Computed values

According to GGA-PBEsol, Hg2Sr3 (space group P4/mbm, No. 127) (wavelength: 555, thickness: 10) has a reflectivity difference ΔR between polarisations at λ = 555 nm of 0 points. According to r2SCAN+rVV10, NaBa2O (space group Cmme) has a reflectivity difference ΔR between polarisations at λ = 555 nm of 8 points.